Calculated properties

We ran r2SCAN+rVV10 on C₁₉H₁₂CoN₄O₄ (Cc, #9) and found that its band gap pressure coefficient is 2.6 meV/GPa, its computed slope of Eg versus the natural logarithm of volume is -0.04 eV, its computed direct band gap deformation potential ∂Eg,dir/∂ln V is -0.03 eV, its relative change in magnetic moment per unit volumetric strain, (dM/M)/(dV/V) is 0.04 and its B is 15.3 GPa. When rhombohedral LaGaO3 (R-3c) is calculated with DFT-r2SCAN, the valence-band hole effective mass within the ab plane is 2.2 m_e and the hole mass parallel to the c-axis is 0.94 m_e. When intermetallic Li₄Pt (I4/m, #87) is calculated with DFT-r2SCAN, the unscreened Drude plasma energy is 4.92 eV, the smallest principal Drude plasma energy ħω_p is 4.63 eV, the lowest volume plasmon energy Ep is 7.47 eV, the LSPR quality factor −ε′/ε″ (λ = 633 nm) is 1.5, the solar absorptance of an opaque sample is 31 % and the visible transmittance T_vis at a film thickness of 10 nm is 48 %. When intermetallic V₄MoFe (P4/mmm, #123) is calculated with DFT-r2SCAN, the wavelength of the dip in R(λ) is 430 nm and the dip reflectance is 55 %.